Y2Ga6As7N [Amm2] was studied in PBEsol (remark: doubtful: the cell and its end members may not have kept one structure), where its E_mix (ref. YGa₃N₄ and YGa₃As₄, both Pmm2) equals 56.60 meV per atom.